DFT results

Within HSE06, interstitial O near the HfSiO4/Si(001) interface (HfSiO4 on the lower Si(001) face, interface 2, 0.5 Å into the Si, bonded to 3 Si for q = +2, to 2 Si for q = -2) (remark: one site in one model; its rebonding leaves an atom further out short of a bond; not converged with the cell's size; its depth differs with its charge; this method missed its lab check) is found to have a spacing of the (q/q−1) and (q+1/q) charge transition levels, U_eff = ε(q/q−1) − ε(q+1/q), at q = 0 of 6.23 eV.
interstitial H near the a-La2O3/a-SiO2 interface (1.6 Å deep in the a-La2O3 layer measured from interface 2, with bonds to 1 La and 1 O when charged +1, and to 3 La when charged -1) was studied in HISS (remark: one site in one model; the H stays a proton, with its electrons on the stack's own atoms; the same calculation in HSE06 missed its lab check), where its spacing of the (q/q−1) and (q+1/q) charge transition levels, U_eff = ε(q/q−1) − ε(q+1/q), at q = 0 equals -1.95 eV.
Within r2SCAN, N_i near the SiO2/Si3N4 interface (1.3 Å deep in a-Si3N4 from interface 1, coordination 1 N + 1 Si (q = +1), 1 N + 2 Si (q = -1)) (remark: one site in one model; the same calculation in HSE06 missed its lab check) is found to have a spacing of the (q/q−1) and (q+1/q) charge transition levels, U_eff = ε(q/q−1) − ε(q+1/q), at q = 0 of 1.97 eV.
Within HSE06, H interstitial near the interface of a-SiO2 and the (010) face of β-phase Ga2O3 (1.6 Å deep in the amorphous SiO2 measured from interface #2, number of bonds: 1 to O for charge +1 e, 1 to Ga for charge -1 e) (remark: one site in one model; includes a wider rearrangement of the stack; the H stays a proton, with its electrons on the stack's own atoms; its depth differs with its charge; this method missed its lab check) is found to have a spacing of the (q/q−1) and (q+1/q) charge transition levels, U_eff = ε(q/q−1) − ε(q+1/q), at q = 0 of -2.02 eV.
Al on Si's site near the interface of SiO2 on the polar faces of Al0.25Ga0.75N (5.7 Å into the amorphous SiO2 from interface 2, the N face, (000-1), of Al0.25Ga0.75N against SiO2, at a site bonded to 4 O) was studied in r2SCAN (remark: one site in one model; the same calculation in HSE06 missed its lab check), where its spacing of the (q/q−1) and (q+1/q) charge transition levels, U_eff = ε(q/q−1) − ε(q+1/q), at q = 0 equals 0.89 eV.
missing N atom near the interface of an Al2SiO5 film on GaN(0001) (0.8 Å into the GaN from interface 2 (N-face (000-1) GaN against Al2SiO5), site bonded to 3 Ga + 1 Si) was studied in TASK (remark: one site in one model; not converged with the cell's size; the same calculation in HSE06 missed its lab check), where its spacing of the (q/q−1) and (q+1/q) charge transition levels, U_eff = ε(q/q−1) − ε(q+1/q), at q = -2 equals 0.23 eV.
Within HISS, interstitial hydrogen close to the interface of SiO2 with the (11-20) face of 4H-SiC (4H-SiC side of interface 1, 1.5 Å deep, C_1Si_1 in the +1 state, Si_2 in the -1 state) (remark: one site in one model; the same calculation in HSE06 missed its lab check) is found to have a spacing of the (q/q−1) and (q+1/q) charge transition levels, U_eff = ε(q/q−1) − ε(q+1/q), at q = 0 of -0.07 eV.
an N vacancy near the interface of amorphous Al2O3 on amorphous Si3N4 (5.2 Å into the amorphous Si3N4 from interface 2, at a site bonded to 3 Si) was studied in HISS (remark: one site in one model; not converged with the cell's size; the same calculation in HSE06 missed its lab check), where its spacing of the (q/q−1) and (q+1/q) charge transition levels, U_eff = ε(q/q−1) − ε(q+1/q), at q = -2 equals -1.10 eV.
oxygen interstitial defect in amorphous In-Ga-Zn oxide of metal composition In:Ga:Zn = 3:2:1 (at a site where it rests at charge 0 as a peroxide ion, with O bonded to Ga at 1.89 Å, Ga at 2.06 Å, and O bonded to Ga at 2.08 Å, In at 2.15 Å, In at 2.34 Å) was studied in HISS (remark: a learned potential made the glass; not checked against measurements, and a related check on crystals missed; a single hole may be bound too weakly; one site in one model), where its effective Hubbard correlation energy U of the defect equals -1.06 eV.
Within HISS, substitutional N on an O site near the amorphous HfO2/amorphous In3GaZn2O8 interface (at a depth of 2.6 Å in amorphous In3GaZn2O8 from interface 1, with 3 In and 1 Zn nearest neighbors) (remark: one site in one model; includes a wider rearrangement of the stack; not converged with the cell's size; its depth differs with its charge; the same calculation in HSE06 missed its lab check) is found to have a spacing of the (q/q−1) and (q+1/q) charge transition levels, U_eff = ε(q/q−1) − ε(q+1/q), at q = +4 of 0.46 eV, a spacing of the (q/q−1) and (q+1/q) charge transition levels, U_eff = ε(q/q−1) − ε(q+1/q), at q = +3 of -0.01 eV and a spacing of the (q/q−1) and (q+1/q) charge transition levels, U_eff = ε(q/q−1) − ε(q+1/q), at q = +2 of -0.65 eV.
interstitial oxygen close to the interface between HfO2 and GaN(0001) (4.4 Å deep in amorphous HfO2, from the N-face GaN(000-1) interface (no. 2), bonded to 3 Hf and 1 O (charge 0) or to 4 Hf (charge -2)) was studied in r2SCAN (remark: one site in one model; includes a wider rearrangement of the stack; not converged with the cell's size; the same calculation in HSE06 missed its lab check), where its spacing of the (q/q−1) and (q+1/q) charge transition levels, U_eff = ε(q/q−1) − ε(q+1/q), at q = -1 equals -0.74 eV.
interstitial H near the interface of Al2O3 on Si(001) (0.1 Å into the Si from interface 1, the upper (001) face of Si against Al2O3, bonded to 1 O at charge +1, bonded to 1 Si at charge -1) was studied in HISS (remark: one site in one model; the same calculation in HSE06 missed its lab check), where its spacing of the (q/q−1) and (q+1/q) charge transition levels, U_eff = ε(q/q−1) − ε(q+1/q), at q = 0 equals 0.30 eV.
interstitial O near the a-HfO2/a-In2O3 interface (6.9 Å deep in the amorphous In2O3 measured from interface #1, number of bonds: 2 to O for charge +2 e, 4 to In for charge -2 e) was studied in HSE06 (remark: one site in one model; its depth differs with its charge; this method missed its lab check), where its spacing of the (q/q−1) and (q+1/q) charge transition levels, U_eff = ε(q/q−1) − ε(q+1/q), at q = +1 equals -0.17 eV, its spacing of the (q/q−1) and (q+1/q) charge transition levels, U_eff = ε(q/q−1) − ε(q+1/q), at q = 0 equals 1.30 eV and its spacing of the (q/q−1) and (q+1/q) charge transition levels, U_eff = ε(q/q−1) − ε(q+1/q), at q = -1 equals -1.41 eV.
interstitial Cl near the a-SiO2/a-InGaZnO4 interface (within amorphous InGaZnO4, 0.1 Å off interface 2, attached to 1 O in charge state q = +1, to 1 In and 1 Si in charge state q = -1) was studied in TASK (remark: one site in one model; the same calculation in HSE06 missed its lab check), where its spacing of the (q/q−1) and (q+1/q) charge transition levels, U_eff = ε(q/q−1) − ε(q+1/q), at q = 0 equals -0.96 eV.
interstitial H near the SiO2/Si(111) interface (0.8 Å deep in the Si from interface 1, bonds to 2 Si at charge +1 vs. 1 Si at charge -1) was studied in HISS (remark: one site in one model; its depth differs with its charge; the same calculation in HSE06 missed its lab check), where its spacing of the (q/q−1) and (q+1/q) charge transition levels, U_eff = ε(q/q−1) − ε(q+1/q), at q = 0 equals -0.15 eV.
Within HISS, N_O in amorphous Ga-Zn oxide (Ga:Zn = 2:1) (O position, pre-defect bond distances (Å): 1.94 (Ga), 1.97 (Zn), 1.98 (Zn), 2.13 (Ga)) (remark: a learned potential made the glass; not checked against measurements, and a related check on crystals missed; a single hole may be bound too weakly; one site in one model; includes a lasting rearrangement of the glass) is found to have an effective Hubbard correlation energy U of the defect of -0.67 eV.
interstitial germanium close to the interface of a HfO2/SiO2 bilayer on (001)-oriented Si0.75Ge0.25 biaxially strained to the Si lattice constant (0.9 Å into the Si0.75Ge0.25 from interface 4, the lower (001) face of Si0.75Ge0.25 against SiO2, bonded to 3 O at charge +2, bonded to 2 Si at charge -1) was studied in r2SCAN (remark: one site in one model; its depth differs with its charge; the same calculation in HSE06 missed its lab check), where its spacing of the (q/q−1) and (q+1/q) charge transition levels, U_eff = ε(q/q−1) − ε(q+1/q), at q = +1 equals -0.39 eV.
an interstitial H defect in the near-interface region of an amorphous SiO2/monolayer MoS2 stack (depth 0.4 Å in 1L-MoS2 (from interface 1), 1 O neighbours at q = +1, 1 S neighbours at q = -1) was studied in TASK (remark: one site in one model; its depth differs with its charge; the same calculation in HSE06 missed its lab check), where its spacing of the (q/q−1) and (q+1/q) charge transition levels, U_eff = ε(q/q−1) − ε(q+1/q), at q = 0 equals 0.25 eV.
Within r2SCAN, a Ge vacancy near the interface of SiO2 on relaxed Si0.25Ge0.75(001) (6.1 Å into the Si0.25Ge0.75 from interface 2, at a site bonded to 3 Ge + 1 Si) (remark: one site in one model; a nearby site is lower; a lower state of another sort isn't counted; the same calculation in HSE06 missed its lab check) is found to have a spacing of the (q/q−1) and (q+1/q) charge transition levels, U_eff = ε(q/q−1) − ε(q+1/q), at q = -1 of 0.36 eV, a spacing of the (q/q−1) and (q+1/q) charge transition levels, U_eff = ε(q/q−1) − ε(q+1/q), at q = -2 of 0.23 eV and a spacing of the (q/q−1) and (q+1/q) charge transition levels, U_eff = ε(q/q−1) − ε(q+1/q), at q = -3 of 0.27 eV.
Within r2SCAN, In on Al's site near the interface of Al2O3 on As-terminated In0.5Ga0.5As(001) (5.1 Å deep in a-Al2O3 from interface 1 (top As-terminated (001) surface of In0.5Ga0.5As), 5-fold O-coordinated site) (remark: one site in one model; includes a wider rearrangement of the stack; not converged with the cell's size; the same calculation in HSE06 missed its lab check) is found to have a spacing of the (q/q−1) and (q+1/q) charge transition levels, U_eff = ε(q/q−1) − ε(q+1/q), at q = -1 of -0.72 eV.
interstitial H near the Si3N4/Si(111) interface (0.8 Å deep in the amorphous Si3N4 measured from interface #2, number of bonds: 1 to N for charge +1 e, 1 to Si for charge -1 e) was studied in TASK (remark: one site in one model; the H stays a proton, with its electrons on the stack's own atoms; the same calculation in HSE06 missed its lab check), where its spacing of the (q/q−1) and (q+1/q) charge transition levels, U_eff = ε(q/q−1) − ε(q+1/q), at q = 0 equals 0.10 eV.
Within r2SCAN, a vacant O site near the interface of (001)-oriented monoclinic ZrO2 on amorphous SiO2 (site in the amorphous SiO2 film, 4.6 Å off interface 2, CN = 2 (Si)) (remark: one site in one model; not converged with the cell's size; the same calculation in HSE06 missed its lab check) is found to have a spacing of the (q/q−1) and (q+1/q) charge transition levels, U_eff = ε(q/q−1) − ε(q+1/q), at q = +1 of -1.71 eV.
missing O atom near the interface of a GeO2 film on Ge(110) (site in the amorphous GeO2 film, 0.3 Å off interface 1, CN = 2 (Ge)) was studied in TASK (remark: one site in one model; the carrier is trapped on other atoms nearby; a charge may be bound only by the small cell; the same calculation in HSE06 missed its lab check), where its spacing of the (q/q−1) and (q+1/q) charge transition levels, U_eff = ε(q/q−1) − ε(q+1/q), at q = -1 equals -3.17 eV.
substitutional N on an O site near the amorphous HfO2/amorphous InGaZn4O7 interface (site in the amorphous HfO2 film, 1.7 Å off interface 2, CN = 3 (Hf)) was studied in HSE06 (remark: one site in one model; includes a wider rearrangement of the stack; not converged with the cell's size; this method missed its lab check), where its spacing of the (q/q−1) and (q+1/q) charge transition levels, U_eff = ε(q/q−1) − ε(q+1/q), at q = +4 equals 0.91 eV.
Within HISS, interstitial H near the interface of Si3N4 on the polar faces of GaN (4.9 Å into the GaN from interface 2, the N face, (000-1), of GaN against Si3N4, bonded to 1 N at charge +1, bonded to 3 Ga at charge -1) (remark: one site in one model; the same calculation in HSE06 missed its lab check) is found to have a spacing of the (q/q−1) and (q+1/q) charge transition levels, U_eff = ε(q/q−1) − ε(q+1/q), at q = 0 of -2.65 eV.
Within TASK, an O vacancy near the interface of HfO2 on GaAs(110) (4.2 Å into the amorphous HfO2 from interface 1, the upper (110) face of GaAs against HfO2, at a site bonded to 4 Hf) (remark: one site in one model; includes a wider rearrangement of the stack; not converged with the cell's size; the same calculation in HSE06 missed its lab check) is found to have a spacing of the (q/q−1) and (q+1/q) charge transition levels, U_eff = ε(q/q−1) − ε(q+1/q), at q = 0 of 0.98 eV.
Within HSE06, oxygen vacancy near the a-HfO2/a-Al2O3 interface (site in the amorphous Al2O3 film, 1.9 Å off interface 1, CN = 3 (Al)) (remark: one site in one model; not converged with the cell's size; a lower structure may be missing; this method missed its lab check) is found to have a spacing of the (q/q−1) and (q+1/q) charge transition levels, U_eff = ε(q/q−1) − ε(q+1/q), at q = +1 of -0.86 eV.
Within HSE06, a single arsenic vacancy near the interface of fully strained In0.5Ga0.5As on (001)-oriented InP (0.8 angstroms inside the In0.5Ga0.5As from interface 1, at a site with 1 Ga and 3 In bonds) (remark: one site in one model; not converged with the cell's size; this method missed its lab check) is found to have a spacing of the (q/q−1) and (q+1/q) charge transition levels, U_eff = ε(q/q−1) − ε(q+1/q), at q = -1 of 0.53 eV and a spacing of the (q/q−1) and (q+1/q) charge transition levels, U_eff = ε(q/q−1) − ε(q+1/q), at q = -2 of 0.14 eV.
Within HSE06, an O vacancy near the interface of orthorhombic HfO2(100) on amorphous SiO2 (distance into orthorhombic HfO2 from interface 2: 1.8 Å, site with 3 Hf bonds) (remark: one site in one model; not converged with the cell's size; this method missed its lab check) is found to have a spacing of the (q/q−1) and (q+1/q) charge transition levels, U_eff = ε(q/q−1) − ε(q+1/q), at q = +1 of 0.12 eV, a spacing of the (q/q−1) and (q+1/q) charge transition levels, U_eff = ε(q/q−1) − ε(q+1/q), at q = 0 of 1.17 eV and a spacing of the (q/q−1) and (q+1/q) charge transition levels, U_eff = ε(q/q−1) − ε(q+1/q), at q = -1 of -0.15 eV.
missing N atom near the interface of an Al2O3 film on Al0.25Ga0.75N(0001) (6.1 Å into the Al0.25Ga0.75N from interface 2 (N-face (000-1) Al0.25Ga0.75N against Al2O3), site bonded to 4 Ga) was studied in r2SCAN (remark: one site in one model; the same calculation in HSE06 missed its lab check), where its spacing of the (q/q−1) and (q+1/q) charge transition levels, U_eff = ε(q/q−1) − ε(q+1/q), at q = +1 equals 2.26 eV and its spacing of the (q/q−1) and (q+1/q) charge transition levels, U_eff = ε(q/q−1) − ε(q+1/q), at q = 0 equals 0.09 eV.